According to r2SCAN ΔSCF on HSE06 geometries, an O atom (bonded to 1 Si at 1.57 Å and 1 Hf at 2.00 Å with an angle of 152°; 3.1 Å from the defect's centre; 1.5 Å into the amorphous SiO2 from the interface) at an O vacancy with added 2 H (charge -2; 1.2 Å into the monoclinic HfO2 from the interface) in a stack of interface model of monoclinic HfO2(001) on a-SiO2 (remark: atoms' shifts narrowly missed their lab check; one small model of the interface; includes this model's interface dipole) has an O 1s core-level shift (CLS) referenced to the mean binding energy within the m-HfO2 in the absence of the defect of -0.71 eV.
At the r2SCAN ΔSCF on HSE06 geometries level, an O atom (bonded to 1 Sn at 2.07 Å and 3 In at 2.11 to 2.35 Å; bonded to the added Sn; 3.3 Å into the amorphous InGaZnO4 from the interface) at Sn on Ga's site (charge +1; 3.3 Å into the amorphous InGaZnO4 from the interface) in a stack of amorphous HfO2/amorphous InGaZnO4 heterostructure (remark: atoms' shifts narrowly missed their lab check; one small model of the interface; includes a wider rearrangement of the stack) shows an O 1s binding energy shift with respect to the same atom without the defect of 0.38 eV.
At the r2SCAN ΔSCF level, an O atom (of a hydroxyl; neighbours In at 2.15 Å (which has 6 O), In at 2.16 Å (5 O); H at 1.005 Å; 1.01 Å from the defect) at interstitial H (charge +1; as a hydroxyl; nearest metals Zn at 2.2 Å, In at 2.5 Å, In at 2.7 Å, Zn at 2.8 Å and Zn at 2.9 Å) in amorphous InZnO_x (In/Zn = 1/2) (remark: a learned potential made the glass; without the cell's charged background, about 0.2 eV higher per unit of positive charge) shows an EB(O 1s) − ⟨EB(O 1s, defect-free film)⟩ of 0.76 eV.
According to PBEsol ΔSCF on r2SCAN+rVV10 geometries, an O atom (bonded to N and Ga of the surface; accepting an H bond from N) of reacted atomic O (turned into H2NO (with NH2 from the slab, on Ga)) on (10-10) surface of GaN with one NH2 group bound to each outermost gallium atom and one hydrogen atom to each outermost nitrogen atom (coverage = 1.01/nm2) (remark: not checked against measurements; other products may be lower) has a shift in O 1s core ionisation energy relative to oxygen attached to 2 H in H2O gas of -4.07 eV.
At the PBEsol ΔSCF on HSE06 geometries level, an O atom (bonded to 1 N at 1.49 Å, 1 Ga at 1.91 Å and 1 Zn at 2.19 Å; bonded to the added N; 6.0 Å into the amorphous InGa3Zn2O8 from the other interface) at an O vacancy with added N (charge +1; 6.7 Å into the amorphous InGa3Zn2O8 from the interface) in a stack of amorphous HfO2 on amorphous InGa3Zn2O8 (remark: atoms' shifts narrowly missed their lab check; one small model of the interface; includes a wider rearrangement of the stack) shows an O 1s binding energy shift with respect to the same atom without the defect of 1.98 eV, an initial-state component of the O 1s CLS vs. the same atom in the defect-free cell of 2.11 eV and a final-state term of ΔEB(O 1s) relative to the same atom in the defect-free model of -0.13 eV.
At the LAK ΔSCF on r2SCAN geometries level, an O atom (neighbours In at 2.09 Å (which has 5 O), In at 2.11 Å (6 O), In at 2.28 Å (6 O), In at 2.46 Å (6 O)) in amorphous InGaO_x (In/Ga = 2/1) (sample 6, generated by quenching, no defect introduced) (remark: not checked against measurements; a learned potential made the glass) shows an EB(O 1s) − ⟨EB(O 1s, defect-free film)⟩ of -0.56 eV.
According to r2SCAN ΔSCF, an O atom (of a hydroxyl; neighbours Zn at 2.05 Å (which has 4 O), Zn at 2.13 Å (4 O), Zn at 2.47 Å (5 O); H at 0.965 Å; 0.97 Å from the defect) at interstitial H (charge -1; as a hydroxyl; nearest metals Zn at 2.4 Å, Zn at 2.6 Å, Zn at 2.7 Å, Zn at 2.7 Å and Zn at 2.7 Å) in amorphous GaZnO_x (Ga/Zn = 1/5) (remark: a learned potential made the glass; metals trap two of the electrons, and in HSE06 such forms are almost never as stable as charge +1; includes a lasting rearrangement of the glass; without the cell's charged background, about 0.2 eV higher per unit of positive charge) has an EB(O 1s) − ⟨EB(O 1s, defect-free film)⟩ of 0.75 eV.
According to PBEsol ΔSCF on HSE06 geometries, an O atom (bonded to 1 H at 0.98 Å and 2 Al at 1.84 to 1.90 Å; bonded to the added H; 1.7 Å into the amorphous Al2O3 from the interface) at W on In's site with added H (charge +3; spin moment 1 μB; at the interface) in a stack of bixbyite In2O3(001) capped with amorphous Al2O3 (remark: atoms' shifts narrowly missed their lab check; one small model of the interface; the mean of any spin-split line; includes a wider rearrangement of the stack; includes this model's interface dipole) has a core-level O 1s binding-energy shift (relative to the mean line inside the bixbyite In2O3 without the defect) of 3.29 eV.
According to r2SCAN ΔSCF on HSE06 geometries, an O atom (bonded to 2 Hf at 2.00 to 2.26 Å and 2 Zr at 2.22 to 2.28 Å; 3.2 Å from the defect's centre; 2.4 Å into the orthorhombic Hf0.5Zr0.5O2 from the interface) at an O vacancy with added F (charge +1; 0.4 Å into the orthorhombic Hf0.5Zr0.5O2 from the interface) in a stack of o-Hf0.5Zr0.5O2(100)/a-SiO2 heterostructure (remark: atoms' shifts narrowly missed their lab check; one small model of the interface; the alloy is an ordered stand-in) has an O 1s BE shift with respect to the mean line of pristine o-Hf0.5Zr0.5O2 of 0.67 eV.
At the HSE06 ΔSCF on r2SCAN+rVV10 geometries level, an O atom (in C2CoO2; bonded to C; one of 2 alike) of the adsorbed product of the step O-H* + CoCp(CO)2 → O-Co(CO)2* + CpH on hydroxylated α-Al2O3(0001) surface with 15.3 bridging OH groups per nm² (coverage = 0.73/nm2) (remark: not checked against measurements; the product may have lower forms; less sure, as electrons probably drifted into a level that the hole pulls down) shows a core-level O 1s binding-energy shift (relative to O bonded to C in gaseous CoCp(CO)2) of -1.06 eV.
At the r2SCAN ΔSCF on r2SCAN+rVV10 geometries level, an O atom (bonded to Ga and As of the surface; accepting an H bond from O) of reacted H2O2 (split into H2O (on Ga) and O (on As and Ga)) on bare (110) face of GaAs (coverage = 0.74/nm2) (remark: not checked against measurements; other products may be lower) shows a ΔBE(O 1s) vs. O bonded to H and O in H2O2(g) of -5.69 eV, an initial-state term of the O 1s core-level binding-energy shift relative to O with H and O neighbours in gaseous H2O2 of -1.31 eV and an O 1s final-state shift referenced to the O bonded to O and H in H2O2(g) of -4.38 eV.
At the HSE06 ΔSCF on r2SCAN geometries level, substitutional Na on the Zn site complexed with a Li interstitial (Na_Zn–Li_i) in wurtzite ZnO (charge 0, atom: O with 1 Li at 1.87 Å, 3 Zn at 1.97 to 1.99 Å and 1 Na at 2.25 Å, 1.9 Å from the defect) (remark: such values missed their lab check) shows an O 1s binding energy shift with respect to the pristine bulk of -0.25 eV.